At the PBEsol level, TiC2O6 (C222) shows an average electron effective mass of 1.94 m₀.